Computed values

We ran WC on a neutral tungsten vacancy in WMo₅C₃ (tungsten molybdenum carbide) in Cm (36-atom supercell, referenced to the pure elements) (remark: doubtful: it includes the strain energy of another functional's geometry) and found that its formation energy is 2.70 eV. We ran vdW-DF-cx on CrBO₄ in I4̄ and found that its maximum site-projected spin moment is 0.900 Bohr magnetons. When Hf₄FeNiAs₂ (hafnium iron nickel arsenide) in Pm is calculated with r2SCAN+rVV10, the cell volume per atom is 17.0 Å^3/atom. When neutral carbon in an interstitial position in SrW₄O₁₂ (strontium tungsten oxide) in Im3̄m (34-atom supercell) is calculated with HSE12s (remark: doubtful: the cell's symmetry or starting geometry may have kept it from a lower structure), the electronic DOS in a window of about ±0.4 eV centered on the Fermi energy is 0.184 states/eV per atom.